First-principles data

SiClN(CH₃)₂* dissociation to SiN(CH₃)₂* and Cl* on Mo/Si-terminated t-MoSi₂(110) | rev-vdW-DF2 (remark: this method missed its lab check) | transition-state energy relative to the adsorbed reactant: 0.37 eV
elementary step cyclo[C(CHC)CH(O)CHCHCHCH]* → cyclo[C(CHC)CH(O)CCHCHCH]* + H* on the Ru(10-15) surface | r²SCAN+rVV10//rev-vdW-DF2 (remark: the same calculation in rev-vdW-DF2 missed its lab check) | transition-state energy relative to the adsorbed reactant: 1.54 eV
Al–ligand bond scission on Al-terminated RuAl(100) (Al(N(CH₃)₂)F₂* → AlF₂* + N(CH₃)₂*) | RPBE//rev-vdW-DF2 | transition-state energy relative to the adsorbed reactant: 1.23 eV | transition-state energy relative to the gas-phase reactant: -0.71 eV
surface reaction CH₃OH* → CH₃O* + H* on the Al-terminated γ-TiAl(110) surface | rev-vdW-DF2 (remark: this method missed its lab check) | transition-state energy relative to the adsorbed reactant: 0.34 eV | transition-state energy relative to the gas-phase reactant: -0.37 eV